Computed values

## neutral loss of CF$_{3}$ on electron ionization of gas-phase C$_{6}$F$_{12}$O (giving rearranged CF$_{3}$CFC(O)CF$_{2}$CF$_{3}$⁺ + 2e⁻), parent molecule: perfluoro(2-methyl-3-pentanone)
B2GP-PLYP-D3(BJ)//ωB97X-D3(BJ) results
remark: this method's mean absolute error is over its lab check's limit
thermodynamic threshold (T = 0 K): 13.01 eV